First-principles data

hexagonal Cd2AsCl (P-6m2) by PET-OMat-S (machine-learned potential) → lowest zone-center optical phonon frequency (negative if imaginary) -35.19 cm^-1
tetragonal ZrSi2N4 (I-42d) by r²SCAN0 → computed smallest direct gap 5.469 eV